Crystal, System, Theory, Remark, "Minimum single-hop migration barrier of H among metal sites, q = -1 [eV]"
hydrogen interstitial (H_i) in a-InGaZnO4 quenched at a rate of 3 K/ps, "average, 3 sites, each with 1 In + 2 Zn around it", hybrid DFT (HSE06), a learned potential made the glass; not checked against measurements; in r2SCAN it would probably ionise first at some sites, 0.72